{"compound": "0°-aligned H-MoTe₂ bilayer undergoing interlayer slip from AbA BcB to AbA CaC", "system": "under a vertical pressure of 1 GPa, sites lettered from the bottom, anions in capitals", "method": "r2SCAN+rVV10", "remark": "not checked against measurements", "monolayer (1L) 2D stiffness C11 [N/m]": 90.9, "monolayer (1L) 2D stiffness C12 [N/m]": 20.8}
{"compound": "180°-twisted (antiparallel) HfSe₂ bilayer whose stacking slides from AbC AcB to AbC BaC", "system": "under a vertical pressure of 8 GPa, sites lettered from the bottom, anions in capitals", "method": "r2SCAN+rVV10", "remark": "not checked against measurements", "monolayer (1L) 2D stiffness C11 [N/m]": 78.9, "monolayer (1L) 2D stiffness C12 [N/m]": 14.5}
{"compound": "180°-twisted (antiparallel) PtSe₂ bilayer whose stacking slides from AbC AcB to AbC BaC", "system": "at +2% biaxial strain, sites lettered from the bottom, anions in capitals", "method": "DFT (LDA)", "remark": "not checked against measurements", "monolayer (1L) 2D stiffness C11 [N/m]": 72.3, "monolayer (1L) 2D stiffness C12 [N/m]": 16.1}
{"compound": "a parallel bilayer of InSe sliding from AbbA BccB to AbbA CaaC stacking", "system": "under a vertical pressure of 0.5 GPa, sites lettered from the bottom, anions in capitals", "method": "DFT (LDA)", "remark": "not checked against measurements", "monolayer (1L) 2D stiffness C11 [N/m]": 57.5, "monolayer (1L) 2D stiffness C12 [N/m]": 16.5}
{"compound": "a parallel bilayer of WS2 sliding from AbA BcB to AbA CaC stacking", "system": "under a vertical pressure of 1 GPa, sites lettered from the bottom, anions in capitals", "method": "DFT (LDA)", "remark": "not checked against measurements", "monolayer (1L) 2D stiffness C11 [N/m]": 158.4, "monolayer (1L) 2D stiffness C12 [N/m]": 32.1}
{"compound": "2L MoSe₂ (R-type, AbA BcB → AbA CaC sliding)", "system": "under a vertical pressure of 8 GPa, sites lettered from the bottom, anions in capitals", "method": "DFT (LDA)", "remark": "not checked against measurements", "monolayer (1L) 2D stiffness C11 [N/m]": 124.4, "monolayer (1L) 2D stiffness C12 [N/m]": 26.0}
{"compound": "2L MoS₂ (R-type, AbA BcB → AbA CaC sliding)", "system": "at +1% biaxial strain, sites lettered from the bottom, anions in capitals", "method": "DFT (LDA)", "remark": "not checked against measurements", "monolayer (1L) 2D stiffness C11 [N/m]": 136.3, "monolayer (1L) 2D stiffness C12 [N/m]": 31.8}
{"compound": "monolayer α-In₂Se₃ (tetrahedral side up) sliding over monolayer α-In₂Se₃ (tetrahedral side down) from the AbBcA BaCcB to the AbBcA CbAaC configuration", "system": "at -1% biaxial strain, sites lettered from the bottom, anions in capitals", "method": "DFT (LDA)", "remark": "not checked against measurements", "monolayer (1L) 2D stiffness C11 [N/m]": 76.3, "monolayer (1L) 2D stiffness C12 [N/m]": 32.4}
{"compound": "an antiparallel bilayer of SnS2 sliding from AbC AcB to AbC BaC stacking", "system": "under a vertical pressure of 8 GPa, sites lettered from the bottom, anions in capitals", "method": "r2SCAN+rVV10", "remark": "not checked against measurements", "monolayer (1L) 2D stiffness C11 [N/m]": 81.4, "monolayer (1L) 2D stiffness C12 [N/m]": 19.9}
{"compound": "bilayer of α-In2Se3-type In2S3 (fourfold side down) on α-In2Se3-type In2S3 (fourfold side up) sliding from AcBbA BcCaB to AcBbA CaAbC stacking", "system": "sites lettered from the bottom, anions in capitals", "method": "DFT (LDA)", "remark": "not checked against measurements", "monolayer (1L) 2D stiffness C11 [N/m]": 82.9, "monolayer (1L) 2D stiffness C12 [N/m]": 33.3}
{"compound": "180°-twisted (antiparallel) SnSe₂ bilayer whose stacking slides from AbC AcB to AbC BaC", "system": "under a vertical pressure of 1 GPa, sites lettered from the bottom, anions in capitals", "method": "r2SCAN+rVV10", "remark": "not checked against measurements", "monolayer (1L) 2D stiffness C11 [N/m]": 70.6, "monolayer (1L) 2D stiffness C12 [N/m]": 17.3}
{"compound": "2L WSe₂ (R-type, AbA BcB → AbA CaC sliding)", "system": "at -4% biaxial strain, sites lettered from the bottom, anions in capitals", "method": "DFT (LDA)", "remark": "not checked against measurements", "monolayer (1L) 2D stiffness C11 [N/m]": 184.3, "monolayer (1L) 2D stiffness C12 [N/m]": 30.7}